DFT results

Q: What does vdW-DF-C09 give for Ga-site Pb (next to 1 As and 3 P) in Ga<sub>2</sub>AlP<sub>2</sub>As (space group P3m1) (sublattice concentration 1/8) (remark: doubtful: the moment doesn't fit the electron count, so bands are partly filled on this k-mesh)?
A: The total spin moment m<sub>s</sub> of the cell is 0.535 μB and the highest spin moment of any atom is 0.094 μB.

Task: estimate the B3LYP result for a neutral Sb vacancy (site 2 of 3) in GeBiSb3Te7 (space group P3m1) (36-atom cell) (remark: doubtful).
Answer: total spin moment m<sub>s</sub> of the cell 0.500 μB and highest spin moment of any atom 0.035 μB

Task: estimate the r²SCAN result for Si-site In in ordered Ge<sub>0.5</sub>Si<sub>0.5</sub>O<sub>2</sub> (space group I-4) (1-in-4 doping, with +2.25% equibiaxial strain parallel to (001)).
Answer: total spin moment m<sub>s</sub> of the cell 1 μB and highest spin moment of any atom 0.169 μB

Q: What does DFT-LDA give for a neutral Se-on-Ga antisite defect (site 2 of 2) in γ-gallium monoselenide (28-atom supercell)?
A: The total spin moment m<sub>s</sub> of the cell is 0.999 μB and the highest spin moment of any atom is 0.367 μB.

Task: estimate the GGA-PBE result for Cl-site S in caesium chloride (space group Cmmm) (-3% equibiaxial strain parallel to (110), S doping level 12.5%).
Answer: total spin moment m<sub>s</sub> of the cell 1 μB and highest spin moment of any atom 0.716 μB

Q: What does GGA-PBE give for Te substituting for Br in PbFBr (space group P4/nmm) (1 in 8)?
A: The total spin moment m<sub>s</sub> of the cell is 0.995 μB and the highest spin moment of any atom is 0.367 μB.

Q: What does GGA-PBE give for a neutral O monovacancy (site 3 of 3) in ordered Zr<sub>0.25</sub>Ti<sub>0.75</sub>O<sub>2</sub> (space group C222) (36-atom supercell) (remark: doubtful: the moment doesn't fit the electron count, so bands are partly filled on this k-mesh)?
A: The total spin moment m<sub>s</sub> of the cell is 1.333 μB and the highest spin moment of any atom is 0.121 μB.

Task: estimate the DFT-LDA result for a neutral P interstitial in In4GaP3As2 (space group Cm) (30-atom cell) (remark: doubtful).
Answer: total spin moment m<sub>s</sub> of the cell 0.334 μB and highest spin moment of any atom 0.055 μB

Task: estimate the PBEsol+D3(BJ) result for a neutral Ga vacancy (site 2 of 2) in InGa2Al2As5 (space group Cm) (30-atom cell) (remark: doubtful: the moment doesn't fit the electron count, so bands are partly filled on this k-mesh).
Answer: total spin moment m<sub>s</sub> of the cell 0.556 μB and highest spin moment of any atom 0.106 μB

Q: What does rev-vdW-DF2 give for Se-site Br (next to 3 W) in WMo<sub>3</sub>Se<sub>2</sub>Te<sub>6</sub> (space group P3m1) (sublattice concentration 1/6) (remark: doubtful)?
A: The total spin moment m<sub>s</sub> of the cell is 0.138 μB and the highest spin moment of any atom is 0.020 μB.

Q: What does r²SCAN give for N-site C (site 2 of 2) in boron nitride (space group P-6m2) (4.17% C substitution)?
A: The total spin moment m<sub>s</sub> of the cell is 1 μB and the highest spin moment of any atom is 0.318 μB.

Q: What does PW91 give for a neutral Nb vacancy (site 1 of 2) in LaYNb2O8 (space group C2) (24-atom cell)?
A: The total spin moment m<sub>s</sub> of the cell is 4.996 μB and the highest spin moment of any atom is 0.806 μB.

Task: estimate the r²SCAN result for O-site N in normal spinel dizinc stannate (12.5% N substitution).
Answer: total spin moment m<sub>s</sub> of the cell 1 μB and highest spin moment of any atom 0.449 μB

Task: estimate the DFT-LDA result for O-site N (4-fold site) in monoclinic hafnium(IV) oxide (space group P2<sub>1</sub>/c) (6.25% N substitution).
Answer: total spin moment m<sub>s</sub> of the cell 1 μB and highest spin moment of any atom 0.561 μB

Q: What does GGA-PBE give for a neutral single vacancy in carbon (space group I4<sub>1</sub>/amd) (32-atom supercell at -1% (001) epitaxial strain)?
A: The total spin moment m<sub>s</sub> of the cell is 2 μB and the highest spin moment of any atom is 0.458 μB.

Task: estimate the GGA-PBEsol result for a neutral B monovacancy in Cu<sub>4</sub>BN<sub>2</sub>Cl (space group P4/mmm) (32-atom supercell) (remark: doubtful: the moment doesn't fit the electron count, so bands are partly filled on this k-mesh).
Answer: total spin moment m<sub>s</sub> of the cell 2.778 μB and highest spin moment of any atom 0.496 μB